Within transition-state theory on optB88-vdW//r2SCAN+rVV10 (no better than guessing on published processes), the initial uptake of tricarbonyl(trimethylenemethane)ruthenium after the inhibitor butanethiol (100 Pa; a full layer wherever it stays) on disordered RuO2 layer on Ru(0001), with 3.8 OH per nm² (a model of ruthenium's native oxide) versus amorphous SiO2 with 4.1 OH per nm² (precursor pressure of 10 Pa) (remark: r2SCAN+rVV10 missed its lab check on sticking probabilities; first steps on ideal surfaces, not a film's selectivity; one patch of a glass that a learned potential made; the limits are for a further step that takes 1 s or no time; the reference surface relaxed to a lower form; the slab has a lower form; this approach missed its lab check on selectivity; uptake on oxidised Ru may be too low) is found to have a lower limit of log10 of the uptake rate on oxidised Ru over that on SiO2 (250 °C) of -11.1, a lower limit of log10 of the uptake rate on oxidised Ru over that on SiO2 (350 °C) of -9.2, a upper limit of log10 of the uptake rate on oxidised Ru over that on SiO2 (250 °C) of -8.8 and a upper limit of log10 of the uptake rate on oxidised Ru over that on SiO2 (350 °C) of -5.3.